Computed values

r2SCAN meta-GGA predicts that a near-interface Si vacancy bearing 4 H atoms in the Si$_{3}$N$_{4}$/Si(001) stack (d$_{int}$ = 1.2 Å (in Si, from interface #1)) (remark: one site in one model; this method missed its lab check) has a N-H bond length (charge state 0) of 1.013 Å, a harmonic N-H stretch wavenumber (charge state 0) of 3506 cm-1, an anharmonic N-H stretch wavenumber (charge state 0) of 3344 cm-1, a harmonic N-D stretch wavenumber (charge state 0) of 2562 cm-1 and an anharmonic N-D stretch wavenumber (charge state 0) of 2475 cm-1.

r2SCAN meta-GGA gives a nitrogen dangling bond with three Ga neighbours plus an added H atom, near the interface of Si$_{3}$N$_{4}$ grown on the polar faces of GaN (d = 1.0 Å into GaN, interface 2: N-polar GaN(000$\bar{1}$)/Si$_{3}$N$_{4}$) (remark: one site in one model; this method missed its lab check) a N-H bond length (charge state 0) of 1.009 Å, a harmonic N-H stretch wavenumber (charge state 0) of 3552 cm-1, an anharmonic N-H stretch wavenumber (charge state 0) of 3396 cm-1, a harmonic N-D stretch wavenumber (charge state 0) of 2595 cm-1 and an anharmonic N-D stretch wavenumber (charge state 0) of 2511 cm-1.